Computed values

r2SCAN run on Hf3Pt3GaSn2 (Imm2) finished: volume = 20.8 Å³ per atom